compound	symmetry	case	method	remark	surface energy [J/m²]
Fe4Co3PtNi2	Amm2	(010) surface, 7.2 Å film	r2SCAN	doubtful: it includes the strain energy of another functional's geometry	2.38
B2 ZrCo (1 1 0)	-	13.3 Å slab	PBEsol	not the ground state	1.70
Ra2MgF6 (1 0 0)	I4/mmm, tetragonal	6.1 Å slab	PBEsol	-	0.58
Ta2Se3 (0 1 0)	P2_1/m, monoclinic	8.4 Å slab	PBEsol	-	1.07
MgZrN2 (1 0 1)	I4_1/amd, tetragonal	8.0 Å slab	LDA	-	1.81
AlBAs2 (11-20)	R3m, rhombohedral	5.5 Å slab	optB88-vdW	doubtful: it includes the strain energy of another functional's geometry	0.85
Ti4TaAl5 (1 1 0)	P4/mmm, tetragonal	7.9 Å slab	SevenNet-l3i5 (machine-learned potential)	-	1.56
Ta8Pt (1 0 0)	I4/mmm, tetragonal	4.8 Å slab	r²SCAN+SOC	doubtful: it includes the strain energy of another functional's geometry	3.28
SrSnO3	R-3c	(11-20) surface, 11.5 Å film	r²SCAN+D3(BJ)-ATM	-	1.53
ZrPd5In4	P4/mmm	(110) surface, 9.4 Å film	optB88-vdW	doubtful: it includes the strain energy of another functional's geometry	0.98
Ru5Ir6Co (0 0 1)	Immm, orthorhombic	17.0 Å slab	r²SCAN+rVV10	doubtful: it includes the strain energy of another functional's geometry	3.71
Ag4Cu (1 0 0)	P4/nmm, tetragonal	8.6 Å slab	PBEsol	-	1.26